Q: What does DFT (PBEsol) give for rhenium at the Σ7 (321)[-111] symmetric tilt grain boundary in body-centered cubic molybdenum (one impurity atom per 0.93 nm²) (remark: the same calculation in r2SCAN missed its lab check)?
A: The segregation energy from a substitutional site in bulk Mo (negative if bound) (most stable site) is -0.34 eV.